Calculated properties

crystal & symmetry & functional & result \\
\hline
orthorhombic VWAl & Cmcm, no. 63 & r²SCAN & ħω_p 4.26 eV; root-mean-square Fermi velocity 5.24 ×10⁵ m/s; resistivity–mean free path product (ρλ) 14.9 ×10⁻¹⁶ Ω m²; plasma frequency along the direction where it is lowest 3.81 eV; ħω_p (max) 4.57 eV; resistivity × MFP along the best axis 12.8 ×10⁻¹⁶ Ω m² \\
hexagonal Sn5Bi & P6/mmm, no. 191 & r²SCAN & spectral width of the hyperbolic regime 0.00 eV; mean imaginary dielectric constant ε₂ due to interband transitions at wavelengths of 800 to 2500 nm 43 \\
cubic Sr3Ni4Ge4 & I-43m, no. 217 & r²SCAN & CIELAB lightness 76; CIELAB red-green coordinate a* 4; b* (CIELAB color) 6; CIE 1976 a,b chroma 7 \\
tetragonal VNiRh6 & I4/mmm, no. 139 & r²SCAN & average volume of vanadium atoms by Bader partitioning 8.9 Å^3; average volume of nickel atoms by Bader partitioning 10.9 Å^3; average volume of rhodium atoms by Bader partitioning 14.3 Å^3 \\
monoclinic V2CoGe & P21/m, no. 11 & r²SCAN & density of electronic states at ε_F 0.68 per eV per atom \\
rhombohedral Ca2Au6Al3 & R-3c, no. 167 & r²SCAN & mean imaginary dielectric constant ε₂ due to interband transitions at wavelengths of 800 to 2500 nm 46 \\
Nb2Au2Al & Cmmm & r²SCAN & average volume per atom 17 Å³/atom \\
La2MgIn9 & P4/mmm & r²SCAN & CIELAB lightness 90; CIELAB red-green coordinate a* 1; b* (CIELAB color) 2; CIE 1976 a,b chroma 2 \\
monoclinic Sb3Se4 & C2/m, no. 12 & r2SCAN+rVV10 & bulk elastic modulus 31 GPa \\
monoclinic Sc4Pd2Pt3 & C2/m, no. 12 & r²SCAN & product of resistivity and electron mean free path along the least favourable axis 19.6 ×10⁻¹⁶ Ω m² \\
C16H16N2O4S & P21 & r2SCAN with spin–orbit coupling & r2SCAN+SOC band gap 2.00 eV \\
trigonal BaIrSbO6 & P312, no. 149 & r²SCAN & largest local spin moment inside an integration sphere 0.85 μ_B \\
NaCaBi & P-62m & r2SCAN+rVV10 & density of states effective mass for electrons 0.10 m0; CB effective density of states at 300 K 8.1e+17 cm^-3; energy difference between the first and second conduction bands 0.60 eV; m_h* 0.41 m0; m*_DOS,h 0.70 m0; effective density of states for holes at T = 300 K 1.5e+19 cm^-3 \\
quaternary Heusler MnCoRhSn & F-43m & r²SCAN & E_f -0.4 eV atom⁻¹ \\
MnFe2I6Br2 & P-3 & r2SCAN+U+rVV10 & 3d orbital population per Mn atom (occupied states) 5.3; barycentre of the filled part of the Mn 3d band referenced to the valence band edge E_v -3.87 eV; 3d orbital population per Fe atom (occupied states) 6.1; barycentre of the filled part of the Fe 3d band referenced to the valence band edge E_v -5.55 eV; 5p orbital population per I atom (occupied states) 5.4; barycentre of the filled part of the I 5p band referenced to the valence band edge E_v -1.66 eV \\
K2TiF5 & Pnma & HSE06 & max abs(m) in Ti atomic spheres 0.70 μ_B \\
tetragonal Ba2Pt4InGe3 & P-4m2, no. 115 & r²SCAN & reflectance (λ = 450 nm) 46 %; reflectance (λ = 550 nm) 61 %; reflectance (λ = 633 nm) 58 %; reflectance (λ = 650 nm) 57 % \\
tetragonal Y2Pd4Ga3Ge & P-4m2, no. 115 & r²SCAN & 4d orbital population per Y atom (occupied states) 1.9; occupied Y 4d band centre relative to E_F -2.49 eV; 4d orbital population per Pd atom (occupied states) 9.2; occupied Pd 4d band centre relative to E_F -3.70 eV; 4s orbital population per Ga atom (occupied states) 1.2; occupied Ga 4s band centre relative to E_F -6.86 eV \\
cubic Ra2CmRuO6 & Fm-3m, no. 225 & r²SCAN & average volume per atom 16 Å³/atom \\
Ta6PdAu & Pm-3 & r²SCAN & CIELAB lightness 84; CIELAB red-green coordinate a* -3; b* (CIELAB color) 1; CIE 1976 a,b chroma 4 \\
orthorhombic Nd2Cu2Cd & Cmmm, no. 65 & r²SCAN & abs. cross section per particle volume (small sphere in water, 400–700 nm) 24 μm²/μm³; abs. cross section per particle volume (small sphere in water, 700–1350 nm) 5.3 μm²/μm³ \\
Mg5Pt4In & P4/mmm & r²SCAN & ħω_p 6.37 eV; root-mean-square Fermi velocity 11.0 ×10⁵ m/s; resistivity–mean free path product (ρλ) 14.1 ×10⁻¹⁶ Ω m²; plasma frequency along the direction where it is lowest 6.18 eV; ħω_p (max) 6.46 eV; resistivity × MFP along the best axis 14.1 ×10⁻¹⁶ Ω m² \\
orthorhombic Ca4InSn3 & Pmm2, no. 25 & r²SCAN & 5p orbital population per Sn atom (occupied states) 3.6; occupied Sn 5p band centre relative to E_F -2.16 eV \\
MnGa4Al & I4/mcm & r²SCAN & E_f 0.0 eV atom⁻¹ \\
tetragonal TaMoGa & I4mm, no. 107 & r²SCAN & product of resistivity and electron mean free path along the least favourable axis 31.0 ×10⁻¹⁶ Ω m² \\
CaMnO3 & I4/mcm & r2SCAN+U shifted to the HSE06 gap & calculated onset–gap separation (E_onset − E_gap) 0.38 eV; lowest photon energy with direct absorption coefficient α_dir ≥ 10 μm⁻¹ 2.64 eV; coefficient of direct absorption for 589 nm light 0.00 per μm; ideal PCE at 0.5 μm absorber thickness (direct transitions only) 11.3 % \\
orthorhombic LaTiSbO6 & Pna21, no. 33 & r²SCAN & CBM effective mass 1.50 m0 \\
orthorhombic Y2IrAgGa4 & Amm2, no. 38 & r²SCAN & average volume of yttrium atoms by Bader partitioning 15.4 Å^3; average volume of iridium atoms by Bader partitioning 25.1 Å^3; average volume of silver atoms by Bader partitioning 21.3 Å^3; average volume of gallium atoms by Bader partitioning 17.8 Å^3 \\
tetragonal PdPtCuSn & I-4m2, no. 119 & r²SCAN & total DOS at the Fermi energy calculated with SOC 0.32 per eV per atom \\
monoclinic Sr2NpMoO6 & P21/c, no. 14 & r2SCAN+U & E_f -3.0 eV atom⁻¹ \\
monoclinic AgGaO(SO4) & C2/c, no. 15 & r²SCAN & mean net atomic charge of Ag from Bader analysis 0.76 e; mean net atomic charge of Ga from Bader analysis 2.05 e; mean net atomic charge of S from Bader analysis 4.06 e; mean net atomic charge of O from Bader analysis -1.37 e \\
orthorhombic NiGeF4 & Pmn21, no. 31 & r2SCAN+U & in-plane electron effective mass 3.8 m0; density of states effective mass for electrons 7.4 m0; CB effective density of states at 300 K 5e+20 cm^-3; energy separation to the next conduction band of the same spin 0.00 eV; m_h* 6.0 m0; in-plane hole effective mass 5.0 m0 \\